First-principles data

| compound | space group | system | theory | remark | result |
|---|---|---|---|---|---|
| CaAl2Ge2 | P-3m1 | pair: Al Ge | PET-MAD scaled to r²SCAN, in a cluster expansion on structures that the potential relaxed and DFT didn't | or higher | disordering temperature T_dis (DFT-scaled MLIP-CE) 4000 K; temperature of complete disorder from a cluster expansion fitted to a machine-learned potential and scaled to DFT 4000 K |
| L10 FeNi | - | pair: Fe Ni | PET-OMATPES scaled to r²SCAN, in a cluster expansion on structures that the potential relaxed and DFT didn't | - | disordering temperature T_dis (DFT-scaled MLIP-CE) 1060 K; temperature of complete disorder from a cluster expansion fitted to a machine-learned potential and scaled to DFT 1080 K; fractional antisite occupancy at 1000 K from a cluster expansion fitted to a machine-learning interatomic potential and scaled to DFT 13.4 %; DFT-scaled ordering energy (ML potential cluster expansion) 64 meV/atom |
| LiZnN | F-43m | pair: Li Zn | PET-MAD scaled to r²SCAN, in a cluster expansion on structures that the potential relaxed and DFT didn't | - | disordering temperature T_dis (DFT-scaled MLIP-CE) 1940 K; temperature of complete disorder from a cluster expansion fitted to a machine-learned potential and scaled to DFT 2000 K; fractional antisite occupancy at 1000 K from a cluster expansion fitted to a machine-learning interatomic potential and scaled to DFT 0.5 %; DFT-scaled ordering energy (ML potential cluster expansion) 76 meV/atom |